Simulation summary

Ru(PF3)(a) → Ru(a) + PF3(a) step on the Ru(0001) slab with a pre-existing P adlayer of 5.9 atoms per nm², slab cell with a surface area of 1.02 nm²
functional: optB88-vdW//rev-vdW-DF2
remark: the same calculation in rev-vdW-DF2 missed its lab check on clean surfaces' barriers; the surface itself rearranges; an adsorbed state may be short-lived; the barrier may be too low, as DFT didn't follow the whole path
reverse activation barrier from the separately adsorbed products: 1.10 eV

surface reaction NH3_ads → NH2_ads + H_ads on Mo(110) with 4.5 × 10¹⁴ cm⁻² of preadsorbed N(CH3)2, slab cell with a surface area of 1.12 nm²
functional: RPBE//rev-vdW-DF2
remark: the layer rearranges into a higher form than its reference, and a lower one may exist; the barrier may be too high, as the path starts above the reactants' lowest state
reverse activation barrier from the separately adsorbed products: 1.69 eV

reaction Co(cyclo[CCHCHCHCH])* → Co* + cyclo[CCHCHCHCH]* on Co/Si-terminated CoSi(100) precovered with 15.4 Si per nm², slab cell with a surface area of 1.17 nm²
functional: optB88-vdW//rev-vdW-DF2
remark: the same calculation in rev-vdW-DF2 missed its lab check on clean surfaces' barriers; the surface itself rearranges; the layer rearranges into a higher form than its reference, and a lower one may exist; the barrier may be too high, as the path starts above the reactants' lowest state; the saddle has no imaginary mode on a rigid slab
reverse activation barrier from the separately adsorbed products: 2.38 eV

MoO2Cl2* → MoO2Cl* + Cl* on O-precovered, Si-terminated tetragonal MoSi2(112) (12.1 O/nm²), slab cell with a surface area of 1.24 nm²
functional: rev-vdW-DF2
remark: this method missed its lab check on clean surfaces' barriers; the surface itself rearranges; the layer rearranges into a higher form than its reference, and a lower one may exist; the layer has a lower arrangement that the search missed; the saddle has no imaginary mode on a rigid slab; may include a further rebuilding of the surface; DFT didn't follow the whole path
reverse activation barrier from the separately adsorbed products: 2.01 eV

surface reaction CNH(ads) → NH(ads) + C(ads) on carbon-covered Rh(111) (4.0 C atoms/nm²), slab cell with a surface area of 1.01 nm²
functional: r2SCAN+rVV10//rev-vdW-DF2
remark: the same calculation in rev-vdW-DF2 missed its lab check on clean surfaces' barriers; the layer rearranges into a higher form than its reference, and a lower one may exist; the barrier may be too high, as the path starts above the reactants' lowest state; the slab's lower magnetic state isn't used
reverse activation barrier from the separately adsorbed products: 1.66 eV

reaction Sc(CH3NC(CH3)NCH2)* → Sc* + CH3NC(CH3)NCH2* on Al/Sc-terminated Al3Sc(111) precovered with 12.1 N per nm², slab cell with a surface area of 1.16 nm²
functional: r2SCAN+rVV10//rev-vdW-DF2
remark: the same calculation in rev-vdW-DF2 missed its lab check on clean surfaces' barriers; the surface itself rearranges; the layer rearranges into a higher form than its reference, and a lower one may exist; the layer has a lower arrangement that the search missed; counts from the reactant's rearranged layer; the top may be too high, as its layer is in a higher form than the reactant's; may include a further rebuilding of the surface; only an estimate, as no saddle converged
reverse activation barrier from the separately adsorbed products: 2.09 eV

reaction CH4* → CH3* + H* on Al-terminated RuAl(100) precovered with 5.6 CH3 per nm², slab cell with a surface area of 1.07 nm²
functional: RPBE//rev-vdW-DF2
remark: the layer rearranges into a higher form than its reference, and a lower one may exist
reverse activation barrier from the separately adsorbed products: 1.09 eV